First-principles data

r²SCAN+D3(BJ) gives Ga$_{4}$TeSe$_{3}$ [P2/m] (biaxially strained by +1.5% in the (001) plane) an energy relative to the unstrained structure of 3.945 meV atom⁻¹ and a half-trace of the in-plane stress tensor (compression negative) of 1.644 GPa.
GGA-PBEsol gives Sc3AlN4 [R-3m] (-2.4% uniaxial strain along [0001]) an energy relative to the unstrained structure of 8.407 meV atom⁻¹ and a uniaxial stress σ (positive in tension) of -10.40 GPa.
MACE-MPA-0+D3(BJ) (machine-learned potential) gives layered hexagonal aluminium nitride [P6$_{3}$/mmc] (uniaxial strain ε = -2.4% along [0001]) an energy relative to the unstrained structure of 4.281 meV atom⁻¹ and a uniaxial stress σ (positive in tension) of -6.063 GPa.
PET-OMat-S (machine-learned potential) predicts that W2MoO9 [Cmmm] (-4.5% biaxial strain in the (010) plane, other dimensions held) has an energy relative to the unstrained structure of 100.7 meV atom⁻¹ and a half-trace of the in-plane stress tensor (compression negative) of -25.52 GPa.
PET-OMAD-S (machine-learned potential) gives In2AlGaO6 [#8] (under biaxial strain of -1.6% in the (001) plane) an energy relative to the unstrained structure of 2.866 meV atom⁻¹ and a half-trace of the in-plane stress tensor (compression negative) of -2.566 GPa.
rigid-ion Morse (force field) gives pyrochlore scandium digermanate (biaxially strained by +1.6% in the (111) plane) an energy relative to the unstrained structure of 4.329 meV atom⁻¹ and a half-trace of the in-plane stress tensor (compression negative) of 4.093 GPa.
revPBE gives CuAgBr$_{2}$ [R3m] (under uniaxial strain of +2.25% in the [0001] direction, other dimensions fixed) an energy relative to the unstrained structure of 2.245 meV atom⁻¹ and a uniaxial stress σ (positive in tension) of 1.043 GPa.
AM05 gives B1 silver monobromide (biaxially strained by +1% in the (111) plane) an energy relative to the unstrained structure of 0.290 meV atom⁻¹ and a half-trace of the in-plane stress tensor (compression negative) of 0.195 GPa.